orthorhombic scandium indium sulfide ScInS₃ (Cmc2₁) | HSE | calculated smallest direct band-gap energy E_g,dir: 2.78 eV | calculated SOC-corrected band gap: 2.67 eV
tetragonal calcium tin selenide CaSnSe₂ (P4/mmm) | HSE (remark: without spin-orbit coupling) | calculated electronic band gap: 0.00 eV
orthorhombic hafnium aluminum carbide Hf₃AlC(150) surface (Cmcm) | r²SCAN | surface energy γ: 2.18 J/m2
Ca5Ge2Bi (I4/mcm) | r²SCAN | bulk modulus K: 41 GPa
rhombohedral intermetallic Ho₄Ir₃ (R-3m) | r²SCAN+D4 | spectral bandwidth of optical hyperbolicity: 0.00 eV | CIE 1976 a,b chroma: 10 | color coordinate L*: 78 | color coordinate a*: 0.00 | b* color value (+ yellow, − blue): 10 | lowest of the three principal plasma energies: 3.86 eV
rhombohedral intermetallic Er₃Tl₄ (R-3) | r²SCAN | density: 12.02 g cm⁻³ | energy relative to competing phases: 8 meV per atom | density of states at the Fermi level: 0.62 per eV per atom
tetragonal Ag₂ZnSiTe₄ (I-4) | r²SCAN's bands fitted to HSE06's (with spin-orbit coupling) | energy gap E_g of the band structure used, at the HSE06+SOC level: 1.38 eV
LiGdCl4 (I41/a), temperature: 300 | Boltzmann equation in the hybrid HSE06 | mean relative phonon linewidth at 300 K (BTE, HSE06): 4.78 % | proportion of lattice thermal conductivity due to interband phonon tunnelling at 300 K (Boltzmann transport, HSE06): 17.71 %
rhombohedral titanium indium nitride Ti₂In₂N (R-3m) | r²SCAN | spectral bandwidth of optical hyperbolicity: 0.00 eV | CIE 1976 a,b chroma: 6 | color coordinate L*: 81.8 | color coordinate a*: -6 | b* color value (+ yellow, − blue): 0.0 | lowest of the three principal plasma energies: 2.42 eV
tetragonal yttrium gallium sulfide Y₅GaS₄ (I4/m) | r²SCAN | ΔE_f: -2.00 eV/atom
orthorhombic Mo₂As₂O₉ (Pbcn) | r²SCANh | net magnetic moment μ: 0.00 μB per atom
monoclinic ordered CdSnSb₁.₅P₀.₅ (C2) | Boltzmann equation in the hybrid HSE06 (remark: k-mesh untested) | HSE06 Boltzmann-transport lattice thermal conductivity anisotropy (highest/lowest direction) at 300 K: 1.09 | lattice thermal conductivity along the least conductive direction at 300 K (BTE, HSE06): 4.65 W/(m K) | orientation-averaged phonon thermal conductivity at 300 K calculated with the HSE06 hybrid functional: 4.9 W/(m K)
InGa3O6 (P-1) | G0W0 from r²SCAN | calculated minimum direct G0W0 band gap without excitonic effects: 4.48 eV
hexagonal intermetallic SmCuSn (P6₃/mmc) | r²SCAN, from the optical spectrum | ħω_p (Drude): 2.87 eV
TaCuAl (Amm2) | r²SCAN | ΔE_f: -0.29 eV/atom
orthorhombic iron arsenide FeAs₄ (C222₁) | HSE | calculated smallest direct band-gap energy E_g,dir: 1.60 eV
orthorhombic radium magnesium fluoride RaMgF₄ (Cmcm), element: F, site: F2 | BSE on r²SCAN | E_CBM − E_peak for the first F K-edge XANES peak (BSE): 0.5 eV | fluorine K-edge XANES linear dichroic signal: 1.42 Mb
tetragonal AgCu₂AsTe₄ (I-4) | r²SCAN+rVV10 | density: 6.16 g cm⁻³ | energy relative to competing phases: 51 meV per atom | cohesive energy of the solid: 3.07 eV/atom | density of states at the Fermi level: 0.35 per eV per atom
triclinic SrCaNi(PO₄)₂ (P-1) | r²SCAN+U | shear elastic modulus: 42 GPa | elastic modulus (E): 109 GPa
orthorhombic yttrium titanium oxide Y₂TiO₅ (Pnma) | HSE | a-axis lattice thermal conductivity at 300 K (BTE, HSE06): 2.91 W/(m K) | lattice contribution to the thermal conductivity along b at 300 K (Boltzmann transport, HSE06 hybrid functional): 3.82 W/(m K) | κ_L along c at 300 K (HSE06, phonon BTE): 2.15 W/(m K) | phonon MFP at 50% of cumulative κ_L at 300 K from the HSE06 Boltzmann transport equation: 5.2 nm | isotropic average of κ_l at 300 K in the absence of isotopic disorder (HSE06 Boltzmann transport calculation): 3.00 W/(m K) | 4-phonon to total scattering rate ratio τ_4ph⁻¹/τ_tot⁻¹ for heat-carrying modes at 300 K (HSE06): 13.1 %
cubic nickel indium hydride Ni₃InH (Pm-3m) | r²SCAN | density: 9.35 g cm⁻³ | energy relative to competing phases: -38 meV per atom | cohesive energy of the solid: 3.88 eV/atom | density of states at the Fermi level: 0.19 per eV per atom
orthorhombic gallium tantalum oxide GaTaO₄(210) surface (Pnc2) | r²SCAN | surface energy γ: 1.82 J/m2
rhombohedral Ga₃O₃N (R-3m) | HSE | calculated smallest direct band-gap energy E_g,dir: 3.47 eV | calculated SOC-corrected band gap: 3.47 eV
HfGe2 (Cmcm) | r²SCAN | λ_ep⟨(ħω)²⟩ with the r²SCAN functional: 119 meV² | logarithmically averaged phonon energy ħω_log: 16.3 meV
cubic titanium aluminum oxide Ti₃Al₂O (P4₁32) | phonons alone in r²SCAN, at 300 K | electron mean free path λ at 300 K (r2SCAN, with any SOC correction): 4.1 nm | phonon contribution to the electrical resistivity at 300 K at the r2SCAN level, with any spin-orbit coupling (SOC) correction included: 105.61 uOhm cm
Pb3GeS4 (Pmn21) | r²SCAN+rVV10 | density: 6.72 g cm⁻³ | energy relative to competing phases: 46 meV per atom | cohesive energy of the solid: 3.76 eV/atom
Ba2CuGeSi2 (Fmmm) | r²SCAN | cell volume per atom: 25.7 Å³/atom
cubic intermetallic HfW(111) surface (Pm-3m) | r²SCAN | work function Φ: 3.95 eV
trigonal nickel indium hydride Ni₉In₃H₂ (P-3m1) | r²SCAN | shear elastic modulus: 74 GPa | elastic modulus (E): 196 GPa
monoclinic aluminum chloride AlCl₃ (C2/m) | HSE | calculated smallest direct band-gap energy E_g,dir: 6.65 eV
orthorhombic tantalum niobium carbide Ta₂NbC₃ (Immm) | Meep, on r²SCAN | extinction ratio of the wire-grid polariser at a wavelength of 365 nm: 19.0 dB | WGP transmission T (λ = 365 nm): 70 %
orthorhombic cadmium beryllium selenide CdBe₂Se₃ (Fdd2) | strained cells' stresses (r²SCAN+rVV10) | longitudinal modulus C_L as entered in AMSET: 116 GPa